Computed values

1. B20 PdGa, r2SCAN lattice parameters and atomic positions: r2SCAN+SOC G/A (ballistic) across (001) 0.465 ×10¹⁵ S/m², G/A (ballistic) across (110) 0.447 ×10¹⁵ S/m², G/A (ballistic) across (111) 0.465 ×10¹⁵ S/m²
2. gas-phase dissociation SbCl2(OEt) → SbCl(OEt) + Cl: PBE0-D3(BJ)//ωB97X-D3(BJ) (remark: not checked against measurements) bond dissociation energy D_0 3.55 eV
3. monoclinic CuAl [C2/m], Co on the Cu site (CoCu), Cu site, Wyckoff position 4i, nearest neighbor Al at 2.49 Å, β = 125°: r2SCAN + defect scattering theory (remark: not checked against measurements) direction-averaged residual resistivity per atomic percent in the dilute limit 5.50 μΩ cm per at.%, a-axis residual resistivity per atomic percent in the dilute limit 6.19 μΩ cm per at.%, b-axis residual resistivity per atomic percent in the dilute limit 4.23 μΩ cm per at.%, dilute-limit defect resistivity per at.% for current along c 5.75 μΩ cm per at.%
4. cubic IrAl [Pm-3m], random substitution of iridium by fluorine, concentration 6% on the iridium sublattice, 2.8 per 100 sites overall: PBEsol (remark: many defects may have changed form on relaxing) DOS at E_F 0.15 states/(eV atom)
5. silicon dangling bond with back bonds to two silicon atoms and one oxygen atom near the interface of HfO₂/nitrided SiO₂ on (001) silicon, interface 1 (SiO₂ on the upper Si(001) face), 0.4 Å into the Si: r2SCAN (remark: one site in one model; the same calculation in HSE06 failed its lab check) defect effective U parameter centered on charge state 0 0.84 eV
6. rock-salt magnesia, Zn on the Mg site (ZnMg), with 1 × 10²⁰ cm⁻³ of charge-neutral defects: HSE06 (partly with r2SCAN force constants) + T-matrix and Boltzmann transport (remark: the same calculation in r2SCAN missed its lab check) lattice thermal conductivity suppression (1 − κ_L/κ_L,0) at 300 K 15 %, increase in inverse thermal conductivity at 300 K 3.2 m K/kW
7. amorphous InGaZnO4, O atom (neighbours Ga at 1.88 Å (which has 4 O), Ga at 1.91 Å (4 O), Zn at 2.05 Å (4 O), Zn at 2.23 Å (4 O); 2.73 Å from the defect) at an O vacancy holding two H (charge 0; as two H on metals; the missing O was bonded to 2 Ga and 1 Zn; nearest metals Ga at 1.9 Å, Zn at 2.1 Å, Ga at 2.5 Å, Ga at 3.1 Å and Zn at 3.4 Å): r2SCAN ΔSCF (remark: not checked against measurements; a learned potential made the glass) O 1s core-level binding energy shift relative to the O average in the defect-free film 1.21 eV
8. hydroxylated (-111)-oriented monoclinic HfO₂ surface with 2.3 × 10¹⁴ terminal and 2.3 × 10¹⁴ bridging OH per cm², band of the O-H stretch of hydrogen-bonded OH bonded to two Hf (2 modes per cell) at the reacting site before the step O-H* + HfBr4 → O-HfBr3* + HBr, 1.3 nm² surface cell: PBEsol (remark: not checked against measurements) IR intensity per cell with the field normal to the surface 91 km/mol
9. Br adsorbed on clean Cu(110), coverage 5.6 nm⁻², removal of one surface atom as CuBr2(g), 0.72 nm² supercell: r2SCAN+rVV10 (remark: not checked against measurements; an upper bound) lowest removal energy found among the sites, with any ligands supplied by the surface 5.21 eV
10. free-standing (010) slab of nonpolar orthorhombic (Pbcn) Hf₀.₅Zr₀.₅O₂ with 2 cation layers, clean slab, Hf and Zr on alternating planes, indexed to a 4.9 × 5.7 × 5.2 Å bulk cell: r2SCAN+rVV10 (remark: not checked against measurements; it may have no barrier to the lower form; only metastable) surface energy γ (mean of both faces) 2.7 J/m^2, ΔE vs. bulk monoclinic (P21/c) 2325.1 meV per cation, energy relative to the most stable structure found for this film 957 meV per cation, unsigned vacuum potential jump ΔV_vac between opposite faces 0.28 eV
11. layered hexagonal (held flat) Al0.67Sc0.33N with B on 16.7% of the cation sites, clamped to the wurtzite phase's (0001) plane at -2% biaxial strain, one quasi-random Al24Sc16B8N48 cell: r2SCAN (remark: not checked against measurements) film energy relative to the wurtzite-type film 236.8 meV per formula unit
12. polar orthorhombic (Pca21) HfO2 with Ce on 6.25% of the cation sites, (111) film at -2% biaxial strain, one quasi-random Hf30Ce2O64 cell, uniform polarization reversal with the polar and spacer layers swapping roles: HSE06 on r2SCAN+rVV10 geometries (remark: not checked against measurements) energy barrier to polarisation reversal, ΔE_b 38.4 meV per formula unit
13. gaseous GeCl2I2, name: dichlorodiiodogermane: r2SCAN-D4//ωB97X-D3(BJ) (remark: this method's mean absolute error is over its lab check's limit) ionisation energy (vertical) 9.44 eV
14. [Y(H₂O)₈]^3+ + C₂O₄^2- = [Y(C₂O₄)(H₂O)₇]^+ + H₂O (aqueous), ligand, in any protonation state: oxalate: ωB97M-V/SMD//B3LYP-D4 with 12 explicit outer waters (remark: this method missed its lab check; the method's mean absolute error on like measurements is 1.8 log units) base-10 logarithm of the binding constant K at 25 °C 8.7, Δ_rG° at 25 °C -49.7 kJ mol⁻¹
15. hexagonal La2O3 [P-3m1], Cr on La's site: r2SCAN minimum Cr–O interatomic distance in charge state 0 1.87 Å, displacement of Cr from the lattice site in charge state 0 0.70 Å, minimum Cr–O interatomic distance in charge state -1 1.98 Å, displacement of Cr from the lattice site in charge state -1 0.95 Å, minimum Cr–O interatomic distance in charge state -2 2.12 Å, displacement of Cr from the lattice site in charge state -2 0.65 Å
16. gaseous AlBr3(thf), thf: tetrahydrofuran: PBE0-D3(BJ) dipole moment of the molecule, μ 7.37 D, E(HOMO) -7.73 eV, computed HOMO–LUMO gap 7.08 eV, zero-point energy (ZPE) 324.3 kJ mol⁻¹, standard molar entropy at 298 K 476 J/(mol K), calculated harmonic wavenumber of the strongest IR absorption band 452 cm^-1
17. gaseous TaO(OMe), name: methoxooxotantalum: ωB97M-V//ωB97X-D3(BJ) (remark: spin-contaminated) cation relaxation energy (E_relaxed − E_neutral geometry) -0.13 eV, energy of the relaxed anion relative to the anion at the neutral geometry -0.21 eV
18. decomposition of surface-bound N₂ to 2 surface-bound nitrogen atoms on the Mo(110) facet: optB88-vdW//rev-vdW-DF2 (remark: the same calculation in rev-vdW-DF2 missed its lab check) barrier height from the adsorbed reactant to the transition state 0.56 eV, energy of the activated complex relative to the reactant in the gas phase -0.94 eV
19. reaction Ru(EtCp)(dmpd)* → Ru(cyclo[C(CHCH3)CHCHCHCH])(dmpd)* + H* on Ru(0001) precovered with 7.5 NH per nm², 1.59 nm² cell, dmpd: 2,4-dimethylpentadienyl: RPBE//rev-vdW-DF2 (remark: any barrier to entering the layer is left out) energy of the activated complex relative to the reactant in the gas phase 2.20 eV
20. excess oxygen atom in a-Ru₃₇Ta₃₇N₂₆, averaged over cells: r2SCAN on a learned potential's geometries (remark: a learned potential made the glass; too high, as those sites weren't relaxed in DFT) median energy of its other sites above the most stable 2.12 eV
21. quartz (silicon dioxide) [P3₂21], C on the Si site paired with a native O interstitial (C_Si–Oᵢ), charge -1, spin 1/2, about C1 symmetry, nucleus: O with 2 Si at 1.58 to 1.71 Å, 2.34 Å from the atom with the most spin: r2SCAN on HSE06 geometries (remark: this charge is never the stable one) eQV_zz/h at the ¹⁷O nucleus -5.11 MHz, net spin within the atom's Voronoi cell 0.043 electrons
22. cubic Al (aluminum) [Fm-3m], decohesion at a (111) layer of interstitial carbon atoms, 3.63 C atoms/nm² (1 per 4 primitive surface cells), charge-neutral supercell, cleaved between atomic layers 2.30 Å apart, C on the relaxed cleavage surface: r2SCAN vacuum work function (of the face with C) 3.8 eV
23. fluorinated α-Al₂O₃(0001) with 15.3 F/nm², reaction Al* + 3 F* + 2 CH3OH(g) → Al vacancy + AlF(OCH3)2(g) + 2 HF(g) at a top Al atom (originally bonded to 3 O and 3 F), 1.37 nm² supercell: rev-vdW-DF2//r2SCAN+rVV10 (remark: r2SCAN+rVV10 missed its lab check on which materials etch) ΔE_rxn per atom removed (overall reaction) 4.97 eV
24. bare m-WO₃(001) surface, ordered monolayer of the thiol C11H24S (R-SH → RS* + H*, R = undecyl, H* on a surface anion): rev-vdW-DF2 (remark: this kind of calculation missed its lab check; at one density or more, protons moved, so the layer isn't quite the equation's product) coverage Γ with the lowest energy per adsorbed molecule (1.84 or 3.69) 3.69 molecules/nm²
25. the reaction HCl* → Cl* + H* on Si-terminated tetragonal MoSi2(112) precovered with 3.2 Cl per nm², 1.24 nm² cell: optB88-vdW//rev-vdW-DF2 (remark: the same calculation in rev-vdW-DF2 missed its lab check on clean surfaces' barriers) barrier height from the adsorbed reactant to the transition state 0.43 eV, reverse activation barrier from the separately adsorbed products 1.64 eV, transition-state destabilisation relative to the clean surface, both energies referenced to the gas (positive = less stable) 0.08 eV
26. amorphous Ga-Zn oxide (Ga:Zn = 2:1), Ga atom (bonded to 4 O at 1.84 to 1.90 Å), defect-free, quenched sample 1: r2SCAN with semicore states (remark: such values missed their lab check; a learned potential made the glass) ⁷¹Ga quadrupole coupling constant (C_Q) 17.8 MHz
27. the reaction Al(CH3CH(CH2)CH3)3Cl* + Ti(N(CH3)2)2Cl* → Ti(CH3CH(CH2)CH3)(N(CH3)2)2Cl* + Al(CH3CH(CH2)CH3)2Cl* on Al-terminated γ-TiAl(110): rev-vdW-DF2 (remark: this method missed its lab check; a lower minimum lies just before the saddle) activation barrier with respect to the separately adsorbed reactants 1.61 eV
28. cyclo[CH(SiH)CHCHCHCH]* → cyclo[CH(Si)CHCHCHCH]* + H* on Si-terminated C54-TiSi₂(111): harmonic transition-state theory on RPBE//rev-vdW-DF2 log10 of the rate constant of the forward reaction in s⁻¹ at 200 °C 7.9, log10 of the rate constant of the forward reaction in s⁻¹ at 300 °C 8.5, log10 of the rate constant of the forward reaction in s⁻¹ at 400 °C 8.9, log10 of the reverse rate constant in s⁻¹ at 300 °C, per site at unit coverages 13.1
29. the aqueous cleavage of the Si-N bond of SiF3-N(SiH3)2 (a cluster model of silicon nitride) by F⁻, 3 further explicit waters, etchant at 1 mol/L, associative path: ωB97M-V/SMD//B3LYP-D4 (remark: this method missed its lab check; no saddle was found, so a constrained structure stands in for it; in ωB97M-V/SMD it lies below a neighboring minimum, so is no barrier from that side) ΔG‡(TS1) vs. separated reactants (Si–F formation, 25 °C) 32.2 kJ mol⁻¹
30. fcc Ir [Fm-3m], Co on Ir's site: RPBE (remark: the same calculation in PBEsol missed its lab check) relaxation volume -2.7 Å^3, rate of change of formation energy with (111) in-plane biaxial tensile strain 85 meV/%, strain derivative of the defect formation energy under uniaxial tension along [100] 25 meV/%
31. RuCp2 adsorbed on Ru/Si-terminated CsCl-type RuSi(110): r2SCAN+rVV10//rev-vdW-DF2 (remark: the same calculation in rev-vdW-DF2 missed its lab check) adsorption energy ΔE_ads (exothermic negative) -0.74 eV, formation energy, ΔE_form, using solid Ru, CH₄ gas and H₂ gas as references 12.62 eV
32. freestanding ZrO₂ membrane with (100) faces and 6 cation layers, derived from the antipolar orthorhombic Pbca polymorph, top and bottom surfaces each with 3 H₂O added per 27 Å², Miller indices of the 10.1 × 5.3 × 5.1 Å cell: r2SCAN+rVV10 (remark: not checked against measurements) d_1,2 (cation layers numbered from the surface, mean of both surfaces) 2.315 Å, d_2,3 (cation layers numbered from the surface, mean of both surfaces) 2.707 Å, d_3,4 (cation layers numbered from the surface, mean of both surfaces) 2.326 Å